Calculated properties

Task: estimate the r2SCAN+rVV10 result for the reaction Si-O + HF → Si-F + H-O of one molecule with one Si-O bond in glassy SiO2 of low density (on average for 3 bonds taken as representative) (remark: barely checked against measurements; the glass is a bond-switching model; probably about 0.2 eV too low, to judge by coupled cluster on molecules; at some sites the attacked bond doesn't fully break).
Answer: barrier height ΔE‡ relative to the infinitely separated molecule and glass 0.88 eV and activation energy Ea from the lowest-energy pre-reaction state at the bond 1.20 eV

Q: What does rev-vdW-DF2//r2SCAN+rVV10 give for the reaction [C5H9O2]* + HfCp(NMe2)3 → NMe2* + [C5H9O2]Hf(C5H5)(NMe2)2 (HfCp(NMe2)3 = (cyclopentadienyl)tris(dimethylamido)hafnium) at a full inhibitor layer of pivalic acid (bound by tBuCOOH + NH2* → C5H9O2* + NH3; 3.4 per nm²) on amorphous Si3N4 with 4.3 NH2 and 4.3 NH per nm² (1.16 nm² cell) (remark: not checked against measurements; from a constrained structure, not a true saddle; its edge-sharing tetrahedra may be unusually reactive; one patch of a glass that a learned potential made; other bonds change too; the slab has a lower form)?
A: The apparent barrier (transition state vs. separated reactants) is 6.10 eV and the barrier height measured from the adsorbed state is 6.77 eV.

Q: What does optB88-vdW//r2SCAN+rVV10 give for the reaction AlMe3 → AlMe2* + Me* (AlMe3 = trimethylaluminium) at a full inhibitor layer of aniline (bound by aniline + OH* → C6H6N* + H2O; 4.5 per nm²), less one molecule per cell, on amorphous Al2O3 surface bearing 7.2 OH groups per nm² (A = 1.11 nm² per cell) (remark: not checked against measurements; one patch of a glass that a learned potential made; the slab has a lower form)?
A: The apparent barrier (transition state vs. separated reactants) is -0.61 eV, the barrier height measured from the adsorbed state is 0.47 eV, the inhibitor-induced shift in transition-state energy (inhibited minus uninhibited surface, each at its best site) is 0.57 eV and the reaction energy from the separated reactants to the adsorbed products is -1.26 eV.

Task: estimate the r2SCAN+rVV10 result for the reaction Hf(NMe2)4 → C8H23HfN4* + H* (by C-H scission; Hf(NMe2)4 = tetrakis(dimethylamido)hafnium) at a full inhibitor layer of trimethylamine (bound by NMe3 → C3H8N* + ½ H2; 3.2 per nm²), less one molecule per cell, on clean Ru(0001) (A = 1.57 nm² per cell) (remark: not checked against measurements).
Answer: apparent barrier (transition state vs. separated reactants) -0.32 eV, barrier height measured from the adsorbed state 0.76 eV, inhibitor-induced shift in transition-state energy (inhibited minus uninhibited surface, each at its best site) 3.25 eV and reaction energy from the separated reactants to the adsorbed products -1.12 eV